compound; symmetry; case; functional; remark; work function φ [eV]; measured
(100) MnFe2Pt surface; I4/mmm; 7.2 Å thick film; HSE12s; "not the ground state; doubtful"; 3.8; -
AuSb2S2; -; two-dimensional crystal; GGA-PBEsol; -; 4.5; -
(10-11) 4H hexagonal elemental silver surface; -; 11.4 Å thick film; rVV10; -; 4.7; Ag (Fm-3m): work function 4.7 eV (clean surface)
(10-10) Nb2Cu3Al surface; P63/mmc; 4.3 Å thick film; HSE12s; doubtful; 3.7; -
LaZn2In; -; slab model of the (001) surface, roughly 8 angstroms thick, using the ordered phase's crystallographic axes; BEEF-vdW; -; 3.8; -
(100) InGa3 surface; I4/mmm; 8.1 Å thick film; HISS; doubtful; 4.2; -
(110) Ta3W4Cr surface; P4/mmm; 8.9 Å thick film; r²SCAN; -; 4.8; -
(100) Sc2Al3Ge2 surface; C2/m; 4.8 Å thick film; r²SCAN; -; 4.1; -
Sc3BiTe2; -; slab model of the (001) surface, around 12 Å in thickness, indices relative to the ordered structure's axes, outermost Te exchanged for Se; mBEEF; -; 3.1; -
(110) Li2MgIn surface; Fm-3m; 11.7 Å thick film; HSE; -; 3.8; -
(10-10) La3Au2Ag3 surface; P-62m; 19.3 Å thick film; r2SCAN+SOC; -; 3.1; -
(100) La2SbO2 surface; I4/mmm; 8.0 Å thick film; LDA; doubtful; 3.2; -
(110) Y4AgZn surface; P4/mmm; 5.0 Å thick film; HLE17; -; 3.2; -
TaMnTe2; -; Te_{Mn} (q = 0) in a sheet, 32 atoms per supercell; GGA-PBEsol; doubtful; 4.3; -
Mg4Rh2SnGe; P-6m2; (11-20) surface, 6.6 Å film; GGA-PBEsol; -; 4.1; -
(100) PtGeTe surface; Pca21; 12.5 Å thick film; r²SCAN; -; 4.8; -